* Mn at the Σ7(321)[-111] symmetric tilt GB in fcc Cu, replacing Cu, 4.18 solute atoms per nm²: PBEsol + Landauer transport (remark: the same calculation in r2SCAN missed its lab check on pure metals' clean boundaries; the solute changed the boundary's structure; the functionals differ widely on the added resistance; what a magnetic solute adds depends strongly on the functional; may not be converged) spin-up specific resistance 0.368 fΩ m², spin-down channel area-specific resistance 0.678 fΩ m²
* rutile stannic oxide, complex of a Ta-for-Sn substitution and an Al-for-Sn substitution (Ta_Sn–Al_Sn), charge +1, spin 1/2, about Cs symmetry, nucleus: Sn with 6 O at 2.07 to 2.08 Å, 4.6 Å from the atom with the most spin: HSE06 (remark: the isotropic part lacks core polarization) tin-119 hyperfine tensor eigenvalue with the smallest absolute value 16.1 MHz, ¹¹⁹Sn hyperfine A-tensor eigenvalue with the second-largest absolute value 16.1 MHz, tin-119 hyperfine tensor eigenvalue with the largest absolute value 17.3 MHz
* gas-phase silylation Co(acac)2 + SiH2Cl2 → Co(SiHCl2)(acac) + Hacac, Hacac: acetylacetone (enol), acac: acetylacetonate: ωB97M-V//ωB97X-D3(BJ) Eckart transmission coefficient for the highest-energy transition state at 100 °C 1, Eckart transmission coefficient for the highest-energy transition state at 200 °C 1, Eckart transmission coefficient for the highest-energy transition state at 300 °C 1, Eckart transmission coefficient for the highest-energy transition state at 400 °C 1
* tungsten (W) [Pm-3n], interstitial Cl (Cl_i) diffusion, at the top of the highest barrier on the 3D diffusion pathway, 5 W neighboring Cl: r²SCAN lower Cl vibrational frequency ħω normal to the jump path in a rigid host lattice 50 meV, upper local-mode energy ħω_⊥ of chlorine transverse to the path (frozen host) 72 meV
* RuAl [Pm-3m], adsorbed atomic F on the (110) surface, unreconstructed, with the step along [1-11], on the vicinal (5 4 -1) surface with terraces 10.9 Å wide, one F per 10.3 Å of step, with F in the terrace's middle, bonded to 2 Al of the terrace and 1 Ru of the terrace: RPBE on rescaled PBEsol geometries (remark: not checked against measurements) relative energy ΔE with respect to the most favorable terrace site 0.06 eV
* Al on Si's site with added H near the interface of nitrided SiO2 on the polar faces of 4H-SiC, 5.8 Å into 4H-SiC from interface 1, Si face (0001) of 4H-SiC against nitrided SiO2: HSE06 (remark: one site in one model; one charge is only metastable; this method missed its lab check) thermodynamic charge-state transition energy (0/-1) measured from the valence band top of 4H-SiC 3.49 eV
* platinum (Pt) [Fm-3m], diffusion of the Sn_Pt-V_Pt complex, path: the lowest for long-range travel: RPBE (remark: the same calculation in PBEsol missed its lab check) lowest principal value of the elastic dipole difference, saddle point minus orientation-averaged ground state (positive = expansive) -0.7 eV, intermediate principal value of the saddle-point elastic dipole tensor relative to the orientation-averaged ground state (positive = expansive) 3.2 eV, highest principal value of the activation elastic dipole tensor (saddle point minus orientation-averaged ground state, positive for expansion) 9.9 eV
* amorphous SiO2 with a surface OH density of 4.1 nm⁻², band of the O-H stretch of hydrogen-bonded OH bonded to Si (one mode per cell) at the reacting site before the step O-H* + O-Ru(EtCp)* → (O)2Ru* + EtCpH (earlier: Ru(EtCp)(dmpd) binds at O-H and loses dmpd as Hdmpd; dmpd = 2,4-dimethylpentadienyl), 1.5 nm² per periodic cell: r2SCAN+rVV10 (remark: not checked against measurements; one small patch, and a learned potential made the glass) IR band intensity per simulation cell (electric field along the surface normal) 16 km/mol
* rutile-phase GeO2 (space group P42/mnm) with 6.25% of the Ge atoms replaced by Nb (2.2×10²¹ cm⁻³), periodic charge-neutral doping, pristine r2SCAN lattice constants, SOC not included: r²SCAN (remark: not checked against measurements; other states lie between the host-like edges) calculated doped-minus-undoped band gap difference using the host-like band edges 0.333 eV
* three-coordinated Ge defect (2 × Ge, 1 × O neighbors) near the interface of Ge(001) with SiO2, depth in Ge = 0.6 Å, relative to interface 1: HSE06 (remark: one site in one model; this method failed its lab check on Si and SiC; includes rebonding) mass-weighted atomic displacement on charge capture or emission, ΔQ (+1/-1) 12.9 amu^½ Å
* amorphous oxide with a metal composition of In:Ga:Zn = 5:1:3, O atom (bonded to 1 In and 3 Zn; 3.28 Å from the defect) at an O vacancy (charge +2; the missing O was bonded to 2 In and 2 Zn; nearest metals In at 2.1 Å, Zn at 2.2 Å, In at 2.6 Å, Zn at 2.8 Å and In at 3.4 Å): r²SCAN (remark: such values missed their lab check; a learned potential made the glass) ¹⁷O quadrupole coupling constant (C_Q) 2.29 MHz, electric field gradient asymmetry parameter 0.41
* B1 magnesia, complex of a Li-for-Mg substitution and a Li-for-Mg substitution (Li_Mg–Li_Mg), charge -1, spin 1/2, about C2v symmetry, nucleus: Mg with 6 O at 2.09 to 2.17 Å, 4.59 Å from the atom with the most spin, mean of 2 alike: r2SCAN on HSE06 geometries (remark: HSE06, which gave the structure, may spread the hole too far; the isotropic part lacks core polarization) isotropic hyperfine constant a(²⁵Mg) 0.61 MHz, axial component b of the ²⁵Mg hyperfine tensor (A∥ = A_iso + 2b) -0.13 MHz
* bare α-Al2O3(1-102), etch step *AlF2 + HF(g) → *AlF2-F + H (on 1 O), where F is shared with Al (HF splitting its H-F bond; once the site has reacted with 2 HF), 1.22 nm² cell: RPBE//r2SCAN+rVV10 (remark: not checked against measurements) pre-reaction adsorption energy (negative = favorable) -0.41 eV, reaction energy from separated reactants to product -1.11 eV, lowest-energy-product ΔE for the same dissociation, from separated reactants, bonding may differ from the equation -1.34 eV
* F-covered bixbyite In2O3(111) with 3.4 F atoms per nm², ligand transfer F* + SOCl2 → Cl* + SOFCl, which hands Cl to a top In atom (originally bonded to 3 O and 3 F), 1.78 nm² slab cell: r2SCAN+rVV10 (remark: this method missed its lab check on barriers; a higher saddle may lie on the way; the barrier may be largely the molecule's release from another site; the reagent may bind far more strongly at the surface's O) barrier height measured from the adsorbed state 1.35 eV
* am-Ga2O3, O atom (bonded to 3 Ga; 3.97 Å from the defect) at an O vacancy holding one H (charge +1; as H on metal; the missing O was bonded to 3 Ga; nearest metals Ga at 1.7 Å, Ga at 1.9 Å, Ga at 2.3 Å, Ga at 3.0 Å and Ga at 3.7 Å): HSE06 on r2SCAN geometries (remark: such values missed their lab check; a learned potential made the glass) ¹⁷O quadrupole coupling constant (C_Q) 5.63 MHz
* monoclinic zirconium dioxide, Os-for-Zr substitution (Os_Zr), charge state -2: r²SCAN (remark: such values missed their lab check, which had only other elements) initial-state Zr 3d BE shift vs. pristine bulk (one atom, 3.9 Å from defect center) -0.64 eV
* the aqueous cleavage of the Si-H bond of SiF3-H by water (helped by NH3), 3 further explicit waters, etchant at 1 mol/L, associative path: ωB97M-V/SMD//B3LYP-D4 (remark: this method missed its lab check) G(reactant complex) − G(separated reactants) at 25 °C 33.0 kJ mol⁻¹, free energy of intermediate 1 (adduct) at 25 °C with respect to the separated reactants -42.5 kJ mol⁻¹, ΔG‡(TS2) with respect to the separated reactants for Si–O bond formation at 25 °C -5.6 kJ mol⁻¹, relative free energy at 25 °C of the adduct formed as the second intermediate, with the sum of the isolated reactants set to zero -9.4 kJ mol⁻¹, Gibbs energy of the third transition state relative to the separated reactants (Si-H breaks and 3 H transfers, 25 °C) 49.7 kJ/mol, ΔG of the product complex vs. separated reactants (25 °C) -125.3 kJ mol⁻¹
* CH2CH2I adsorbed on the MeCp-precovered Ir(111) surface (1.9 MeCp/nm²), slab cell with a surface area of 1.61 nm²: optB88-vdW//rev-vdW-DF2 (remark: the same calculation in rev-vdW-DF2 missed its lab check on clean surfaces) formation energy E_f with respect to gaseous CH4, HI and H2 0.61 eV
* a single Au adatom on Si(111), with one F on each top Si atom: r2SCAN+rVV10 (remark: the adatom is metastable, as it's lower once it enters or rearranges the surface; may depend on the cell and k-mesh; an idealized termination) shortest distance to an Si atom at the most stable adsorption site 2.45 Å, adsorption height at the most stable site, measured from the clean surface's topmost atom -1.09 Å, magnitude of the Hirshfeld atomic spin population N↑ − N↓ of the adatom at the minimum-energy site 0.14 μ_B
* Ti-O bond breaking by HF2⁻(aq) in TiO2 modeled as a TiF3-OTi(OH)3 cluster, extra explicit waters: 3, etchant: 1 M, path: new group binds to the metal first: ωB97M-V/C-PCM//B3LYP-D4 (remark: this method missed its lab check; the change with temperature is unreliable; the metal has fewer neighbors than in many solids, so may react far more easily than its film; the metal may hold too few waters; ωB97M-V's barriers on metals are below measured ones; forms with a further bridge, which can be much lower, were left out) lg(k/s⁻¹) per bond from Eyring theory at 80 °C and c(etchant) = 1 mol/L 2.5
* protonolysis reaction RuCl4 + (CH3)2NNH2 → Ru(CH3N(CH3)NH)Cl3 + HCl in the gas phase: r2SCAN-D4//ωB97X-D3(BJ) (remark: the same calculation in ωB97M-V missed its lab check on transition metals' reaction enthalpies; a ground state's spin is unsure) enthalpy of reaction at 298 K -60.1 kJ mol⁻¹
* step Si(CH3)2(CHCH2)* → Si(CH3)(CHCH2)* + CH3* on the (001) surface of η2-CuAl (b < c < a) with Al/Cu termination: rev-vdW-DF2 (remark: the saddle has no imaginary mode on a rigid slab; the surface itself rearranges) Si-C bond length in the transition state (breaking bond) 3.54 Å, net QTAIM charge on the adsorbate in the transition state -2.23 e, zero-point energy contribution to the forward activation barrier -0.07 eV
* cleavage of SiH2Cl2* into SiHCl2* + H* on a tetragonal WSi2(112) slab terminated by Si and pre-covered by 4.8 CH3 per nm², slab cell with a surface area of 1.24 nm²: r2SCAN+rVV10//rev-vdW-DF2 (remark: not checked against measurements; the surface itself rearranges; the layer rearranges into a higher form than its reference, and a lower one may exist) reaction energy relative to isolated adsorbed species, without coadsorbate interactions -0.39 eV
* amorphous oxide with a metal composition of In:Ga:Zn = 1:3:6, Zn atom (bonded to 4 O; 1.85 Å from the defect) at an O vacancy (charge 0; the missing O was bonded to 1 Ga and 3 Zn; nearest metals Ga at 1.4 Å, Zn at 1.7 Å, Zn at 1.8 Å, Zn at 2.5 Å and Zn at 3.5 Å): r²SCAN (remark: such values missed their lab check; a learned potential made the glass) nuclear quadrupole coupling constant C_Q of ⁶⁷Zn 23.2 MHz, electric field gradient asymmetry parameter 0.22